* Zn2Cu [P4/nmm], -2.4% biaxial strain in the (001) plane: r2SCAN lowest optical phonon at the zone centre (negative if imaginary) 74.89 cm⁻¹
* SrSi2-type BaSi$_{2}$, -1.2% isotropic strain within the (001) plane: PBEsol+D3(BJ)-ATM+SOC lowest optical phonon at the zone centre (negative if imaginary) 59.50 cm⁻¹
* Ga$_{3}$Al$_{2}$As$_{4}$Sb [Imm2]: r2SCAN lowest optical phonon at the zone centre (negative if imaginary) 56.69 cm⁻¹
* K$_{2}$Al$_{2}$P$_{2}$S [C2/m]: r2SCAN lowest optical phonon at the zone centre (negative if imaginary) 74.01 cm⁻¹, mean lattice thermal conductivity at 300 K 2.823 W/(m K), mean lattice thermal conductivity at 300 K with a single isotope of each element 2.832 W/(m K)
* La$_{2}$InGa$_{3}$Al$_{4}$ [Amm2], +0.8% uniaxial deformation along [001]: r2SCAN lowest optical phonon at the zone centre (negative if imaginary) 73.51 cm⁻¹
* CaO$_{3}$ [Aea2]: PBEsol lowest optical phonon at the zone centre (negative if imaginary) 88.83 cm⁻¹, mean electronic relative permittivity 3.281, long-wavelength refractive index (mean over directions) 1.811
* Cs$_{2}$Cu$_{2}$Cl$_{2}$IBr [Amm2], +1.5% uniaxial deformation along [001]: PBEsol lowest optical phonon at the zone centre (negative if imaginary) 36.61 cm⁻¹
* BeHg$_{3}$S$_{2}$Se$_{2}$ [Fmm2], -1% isotropic strain within the (001) plane: HSE06 lowest optical phonon at the zone centre (negative if imaginary) 27.15 cm⁻¹
* Si5C3 [R3m], -2% uniaxial strain along [0001]: PBEsol lowest optical phonon at the zone centre (negative if imaginary) 85.24 cm⁻¹
* LaAgO [P4/nmm]: HSE06 lowest optical phonon at the zone centre (negative if imaginary) 43.69 cm⁻¹
* Ga$_{3}$Al$_{2}$As$_{2}$Sb$_{3}$ [R3m]: HSE06 lowest optical phonon at the zone centre (negative if imaginary) 38.09 cm⁻¹
* RbKSb2S4 [C2], +1.6% biaxial strain in the (001) plane: HSE06 lowest optical phonon at the zone centre (negative if imaginary) 41.70 cm⁻¹
* Ti$_{3}$Mg$_{2}$ [R$\bar{3}$m], -2.4% isotropic strain within the (0001) plane: EAM (force field) lowest optical phonon at the zone centre (negative if imaginary) 176.9 cm⁻¹
* RbYLuF7 [Amm2]: r2SCAN lowest optical phonon at the zone centre (negative if imaginary) 54.12 cm⁻¹, mean electronic relative permittivity 2.133, long-wavelength refractive index (mean over directions) 1.461
* ZrCoSi2 [R-3m]: HSE06 lowest optical phonon at the zone centre (negative if imaginary) 191.8 cm⁻¹
* LaRh$_{3}$Al$_{2}$ [P6/mmm]: PBEsol lowest optical phonon at the zone centre (negative if imaginary) 15.92 cm⁻¹
* OsPSb [Pmn2$_{1}$]: PBEsol lowest optical phonon at the zone centre (negative if imaginary) 99.25 cm⁻¹
* CaRu$_{2}$GeP [I4mm]: PBEsol lowest optical phonon at the zone centre (negative if imaginary) 158.6 cm⁻¹, resistivity from phonons at 300 K (in the basal plane) 27.78 μΩ cm, resistivity from phonons at 300 K (along c) 19.94 μΩ cm, electron-phonon coupling constant λ 0.322, electrons' mean free path at 300 K 6.634 nm
* Ni$_{4}$Au [C2/m], at the lattice parameters of Pt$_{4}$Au: EAM (force field) lowest optical phonon at the zone centre (negative if imaginary) 22.36 cm⁻¹
* Ni2Ga2Sn [P-3m1], -4.5% biaxial strain in the (0001) plane: HSE06 lowest optical phonon at the zone centre (negative if imaginary) 132.6 cm⁻¹
* BaCa$_{2}$Zn$_{2}$ [Cmmm]: r2SCAN lowest optical phonon at the zone centre (negative if imaginary) 52.78 cm⁻¹
* Co$_{2}$AlSi [Fm$\bar{3}$m], -0.8% isotropic strain within the (110) plane: HISS lowest optical phonon at the zone centre (negative if imaginary) 271.5 cm⁻¹
* ZrPdIn [P63/mmc]: HSE12s lowest optical phonon at the zone centre (negative if imaginary) 60.36 cm⁻¹
* Au3In [P4/mmm]: BEEF-vdW lowest optical phonon at the zone centre (negative if imaginary) 44.49 cm⁻¹
* Ti$_{3}$Pt [Pm$\bar{3}$n]: PET-OMAD-S (machine-learned potential) lowest optical phonon at the zone centre (negative if imaginary) 121.7 cm⁻¹
* Ca$_{2}$AuPd [P4/mmm]: LDA lowest optical phonon at the zone centre (negative if imaginary) 31.96 cm⁻¹
* BaMg$_{2}$O$_{3}$ [Immm], under 4 GPa: r2SCAN+D3(BJ) lowest optical phonon at the zone centre (negative if imaginary) 125.3 cm⁻¹, mean electronic relative permittivity 3.551, long-wavelength refractive index (mean over directions) 1.884
* ZrCuInAl [Pmmm]: PET-MAD-S 1.6 (machine-learned potential) lowest optical phonon at the zone centre (negative if imaginary) 91.08 cm⁻¹
* Bi$_{2}$O$_{2}$S [P$\bar{3}$m1], +1% isotropic strain within the (0001) plane: HSE06 lowest optical phonon at the zone centre (negative if imaginary) 62.85 cm⁻¹
* MgTaAu$_{2}$ [Pmmm]: r2SCAN lowest optical phonon at the zone centre (negative if imaginary) 73.32 cm⁻¹
* Al$_{2}$Se$_{5}$ [I4/m], +1% isotropic strain within the (001) plane: r2SCAN+D3(BJ)-ATM lowest optical phonon at the zone centre (negative if imaginary) 96.63 cm⁻¹, mean electronic relative permittivity 8.313, long-wavelength refractive index (mean over directions) 2.883, birefringence (extraordinary less ordinary index) -0.731
* MgZn$_{2}$As$_{2}$ [P$\bar{3}$m1]: r2SCAN lowest optical phonon at the zone centre (negative if imaginary) 75.03 cm⁻¹, lattice thermal conductivity along the c axis at 300 K 2.034 W/(m K)